Computed values

crystal	symmetry	case	method	remark	result	observed
NiCuAl3	No. 164	-	SevenNet-l3i5 (machine-learned potential)	-	ΔEf -0.4 eV per atom	-
Ti4Cr2CN	No. 164	neutral Va_N, 32-atom simulation cell	PBE	-	DOS within ~0.4 eV of EF 0.823 states/eV per atom; spin polarization ratio near the Fermi energy 6.65 %; total spin moment ms of the cell 15.74 μB; maximum local spin moment 2.227 μB	-
CuPt-ordered InGaAs2	-	neutral Va_In, 28-atom simulation cell	r2SCAN	-	average outward breathing displacement of the defect's nearest neighbours -0.296 Å; maximum host-atom displacement 0.428 Å	-
Ga4TeSe2S	No. 156	-	PBEsol+D3(BJ)	-	calculated largest gap near EF 0.305 eV; calculated HOMO-LUMO gap 0.305 eV	-
hydrophilite (CaCl2)	-	-	PBE	-	calculated largest gap near EF 5.452 eV; calculated HOMO-LUMO gap 5.452 eV	band gap 10.5 eV (single crystal, XPS and quantum yield)
ilmenite-type MnNiO3	-	-	PBE	not the ground state	maximum local spin moment 2.902 μB	ordered moment 2.2 μB (for Mn, neutron diffraction)
MoGeSi	Cmcm	W substituting for Mo, 12.5% W	PBE	-	lattice parameter a 4.643 Å; lattice constant b 8.073 Å; unit-cell edge length c 4.636 Å; average distance from the dopant site to its 10 nearest neighbors 2.681 Å; relative change in volume per atom 0.091 %	-
zincblende AlP	-	(110) surface, d_slab = 9.7 Å	PBE0@PBE	-	calculated energy band gap 2.3 eV	bulk AlP (F-43m): band gap 2.52 eV (0 K, indirect)
Mg6CoNi2	No. 3	-	EAM (force field)	doubtful: it relaxed to a cell whose proportions differ from the given one's by over 8%	atomic volume 19 Å3/atom	-
Ga4AlP2As3	No. 119	(100) surface, d_slab = 7.9 Å	LDA	-	electron affinity 4.3 eV	-
Ac	No. 225	-	PBEsol	-	DOS within ~0.4 eV of EF 1.597 states/eV per atom	-
BeGePAs	R3m	(11-20) surface, 9.4 Å film	r2SCAN+D3(BJ)	-	electron affinity 5.1 eV	-
Ge2SSe	No. 11	-	LDA	-	bulk elastic modulus 43 GPa	-
CuPt-ordered GaAlAs2	-	(11-20) surface, d_slab = 4.1 Å	PBE+D3(BJ)	-	electron affinity 3.7 eV	-
Ga2BP3	No. 9	-	LDA	-	lattice parameter a 6.212 Å; lattice constant b 10.85 Å; unit-cell edge length c 6.154 Å; density ρ 4.111 g/cc; mean NN distance 2.085 Å; β angle of the conventional unit cell 108.7 °	-
Sn4Ge8SeS3Te8	P3m1	-	PBE0	doubtful: it includes the strain energy of another functional's geometry	enthalpy of mixing ΔH_mix from the P3m1 end members SnGe2SeTe2 and SnGe2STe2 0.421 meV per atom	-
hcp Ag	-	(0001) surface, d_slab = 9.6 Å	r2SCAN	-	DOS within ~0.2 eV of EF 0.292 states/eV per atom	-
brucite-type CdH2O2	-	two-dimensional (2D) nanosheet, 2L	r2SCAN	-	effective mass of electrons 0.36 m0	-
rutile CrO2	No. 136	(100) surface, d_slab = 6.7 Å	PBE	-	magnetization M 0.7 μB per atom	-
monoclinic ZrO2	P21/c	(010) surface, 10.4 Å film	HSE06@PBE	-	electron affinity 1.3 eV	ZrO2 (phase not stated): electron affinity 2.4 eV
SrSnO3	Imma	neutral Sr vacancy, 30-atom cell, from the pure elements	PBEsol	-	ΔEf 9.3 eV	-
NiO	No. 166	Cr_Ni, 1-in-14 replacement	mBJ	doubtful	total spin moment ms of the cell 2 μB	-
InBSb2	No. 156	(11-20) surface, d_slab = 6.1 Å	LDA	doubtful: it includes the strain energy of another functional's geometry	surface energy per unit area 0.2 J m-2	-
β-PbO	-	two-dimensional (2D) nanosheet, 2L	rVV10	doubtful	directional harmonic mean hole mass ⟨1/mh*⟩⁻¹ 1.621 m0	-